Simulation summary

| compound | space group | method | net moment [μB per atom] |
|---|---|---|---|
| KCoO2 | #194 | r²SCAN+U | 0.0 |